First-principles data

β-Ga2O3, Au incorporated on the Ga sublattice (AuGa), 6-fold O-coordinated Ga site, mean distance 2.00 Å, total magnetic moment 0 μB for q = 0 and 1 μB for q = -1
functional: r2SCAN meta-GGA
remark: such barriers missed their lab check, and real ones can be far lower
Eb,n (classical, CC diagram, q = 0 before capture): 0.08 eV
electron capture barrier from Marcus theory (initial charge state 0): 0.07 eV

surface reaction SiH3OC(CH3)(CHC(CH3)(O))_ads → acac_ads + SiH3_ads on Pt(111), acac: acetylacetonate
functional: rev-vdW-DF2
remark: this method missed its lab check; the path may rise further; it probably has a faster way to split; only an estimate, as no saddle converged; further bonds break past the saddle
transition-state energy relative to the gas-phase reactant: -1.19 eV

amorphous In-Ga-O with In:Ga = 1:2, Ga atom (bonded to 5 O at 1.86 to 1.96 Å), defect-free, melt-quenched sample 8
functional: r2SCAN meta-GGA
remark: such values missed their lab check; a learned potential made the glass
C_Q(⁷¹Ga): 16.8 MHz
EFG tensor asymmetry: 0.36

amorphous organosilicate dielectric (SiCOH) containing one -CH3 group per silicon atom (simulated as Si22C22O33H66), reaction Si-O + CH3OH → Si-OCH3 + H-O of one molecule with one Si-O bond, attack on Si bonded to 3 O and 1 C, cleaving one typical 1.63 Å bond to O that bridges 2 Si at 130°
functional: r²SCAN+rVV10
remark: this method missed its lab check on reaction energies; the glass is a bond-switching model
ΔG of reaction at 25 °C, 1 bar per gas: 0.62 eV
ΔG of reaction at 400 °C, 1 bar per gas: 1.27 eV
ΔG of reaction at 900 °C, 1 bar per gas: 2.09 eV